wurtzite AlN, O-Li pair (O_N–Li_Al), charge 0, spin 1/2, about Cs symmetry, nucleus: Li with 3 N at 1.92 to 2.35 Å and 1 O at 2.03 Å, part of the defect, 2.35 Å from the atom with the most spin; DD-PBE0 on HSE06 geometries; isotropic ⁷Li hyperfine coupling a: -8.13 MHz; axial ⁷Li hyperfine coupling b (A∥ = a + 2b): 2.68 MHz; net spin on the atom (in its Voronoi cell): 0.023 electrons